Simulation summary

compound & theory & remark & result \\
\hline
Fm-3m SrO(100) on P4mm PbTiO3(100) & r2SCAN+rVV10 & - & work of separation 1.15 J/m²; shortest distance across 1.88 Å; interface dipole -2.13 eV \\
KLaO$_{2}$(0001)/Ca$_{2}$Pt$_{3}$O$_{8}$(0001) stack & r2SCAN+rVV10 & - & work of separation 1.04 J/m²; shortest distance across 2.36 Å; interface dipole -3.17 eV \\
LiPb(11$\bar{2}$0)/body-centered cubic W(100) stack, lattice match 4 & r2SCAN+rVV10 & - & work of separation 2.83 J/m²; shortest distance across 2.80 Å; contact potential -0.567 eV \\
Ga(111)/CuAl$_{2}$(110) stack & r2SCAN+rVV10 & - & work of separation 1.74 J/m²; shortest distance across 2.45 Å; contact potential 0.0588 eV \\
hexagonal MoS2(0001) covered by rhombohedral RbLaS2(0001) & r2SCAN+rVV10 & - & work of separation 0.249 J/m²; shortest distance across 3.41 Å; interface dipole -2.30 eV \\
Mo$_{3}$Ga(110)/Cu(110) stack, lattice match 2 & r2SCAN+rVV10 & - & work of separation 4.22 J/m²; shortest distance across 2.53 Å; contact potential -0.726 eV \\
AlGaAs$_{2}$(112) [zincblende (110)]/BiFeO$_{3}$(11$\bar{2}$0) stack & r2SCAN+rVV10 & - & work of separation 1.70 J/m²; shortest distance across 1.75 Å; interface dipole 0.241 eV \\
BaCu$_{2}$O$_{2}$(100)/CoCr$_{2}$O$_{4}$(111) stack, lattice match 2 & r2SCAN+rVV10 & - & work of separation 1.66 J/m²; shortest distance across 1.80 Å; interface dipole -1.04 eV \\
P6/mmm ThIr5(10-10) on P-1 HfZrO4(101) [baddeleyite (-101)] & r2SCAN+rVV10 & this method failed a lab check: work of separation & work of separation 2.21 J/m² \\
SrPd$_{5}$(0001)/cubic ZnS(110) stack & r2SCAN+rVV10 & this method failed a lab check: work of separation & work of separation 1.53 J/m² \\
ZrSi$_{2}$(010)/rhombohedral GeTe(11$\bar{2}$0) stack & r2SCAN+rVV10 & this method failed a lab check: work of separation & work of separation 2.22 J/m² \\
NiO(100)/Pb$_{2}$ZrTiO$_{6}$(110) [perovskite (100)] stack & r2SCAN+rVV10 & - & work of separation 2.30 J/m²; shortest distance across 2.10 Å; interface dipole 0.582 eV \\